DFT results

Formula & Symmetry & Case & Theory & Result & experiment \\
\hline
Ti3O(PO4)3 & P2_1/m & - & r²SCAN & ΔEf -2.79 eV atom⁻¹ & - \\
LaNi2Si2 & I4/mmm & (103) surface & RPBE & Ead of H using RPBE -0.36 eV; CO adsorption energy (RPBE) -1.19 eV; energy of adsorption of H minus that of CO using the Hammer–Hansen–Nørskov revised PBE (RPBE) functional 0.83 eV & - \\
Zn2Ti3O8 & P4_332 & - & the study of doping limits (r2SCAN, against HSE06's band edges) & p-type pinning level E_pin − E_VBM 2.32 eV; CBM energy minus n-type Fermi-level pinning energy 0.05 eV & - \\
Ca3Cu3Ga8 (001) surface & Immm & - & r²SCAN & specific surface energy 1.00 J m⁻² & - \\
Ho3Ni6Ga2 & Im-3m & (110) surface & RPBE & Ead of H using RPBE -0.77 eV & - \\
MgZnSnO4 & P4_122 & - & HSE06 & calculated energy gap 4.00 eV & - \\
Cu2HgSiTe2Se2 & C2 & - & HSE06 & volume 25.4 Å^3/atom & - \\
Bi3InS6 & P2_1/m & - & optB86b-vdW & volume 24.4 Å^3/atom & - \\
ordered Hf0.5Ti1.5Si (101) surface & Fmm2 & - & r²SCAN & specific surface energy 2.34 J m⁻² & - \\
YSiSe3 & P2_1/c & - & r²SCAN & r2SCAN electronic dielectric constant 7.49 & - \\
Hg8Cd7MoTe8Se8 & P1 & - & r2SCAN+rVV10 & D_calc 6.85 g cm⁻³; formation energy ΔEcp relative to the most competing phases 134 meV/atom; energy of cohesion 2.28 eV atom⁻¹; density of states at the Fermi level 0.03 per eV per atom & - \\
arsenopyrite-type RuSbTe & - & - & r2SCAN+rVV10 & calculated energy gap 0.71 eV & band gap = 0.5 eV (thermal gap, from data above 500 K, resistivity vs temperature) \\